First-principles data

Formula, Space group, Functional, Remark, ΔH_mix relative to HfCl4 (P2/c) and ZrCl4 (P2/c) [meV per atom]
HfZrCl8, P2, DFT (LDA), doubtful: it includes the strain energy of another functional's geometry, -0.086